{"formula": "monoclinic La5Nb2O12", "sg": "C2/m", "xc": "HSE", "calculated VBM–CBM gap [eV]": 0.0}
{"formula": "trigonal HgMg2Te4Zn", "sg": "P3m1", "xc": "HSE", "calculated VBM–CBM gap [eV]": 1.4}
{"formula": "monoclinic N2O3Sc4", "sg": "C2/m", "xc": "GGA-PBEsol", "calculated VBM–CBM gap [eV]": 1.9}
{"formula": "monoclinic Mg2Se3TeZn2(010) surface", "sg": "Cm", "case": "4.2 Å slab", "xc": "MS1", "calculated VBM–CBM gap [eV]": 3.2}
{"formula": "Cs4ZnAs2", "sg": "R-3m", "case": "(11-20) surface, 9.2 Å film", "xc": "HSE", "calculated VBM–CBM gap [eV]": 0.8}
{"formula": "orthorhombic FNb2O7Sb", "sg": "Cmmm", "xc": "HSE", "calculated VBM–CBM gap [eV]": 3.2}
{"formula": "tetragonal CrRuV6", "sg": "P4/mmm", "xc": "SCAN", "calculated VBM–CBM gap [eV]": 0.0}
{"formula": "monoclinic Co2FePd4Pt2", "sg": "C2/m", "xc": "HSE", "calculated VBM–CBM gap [eV]": 0.0}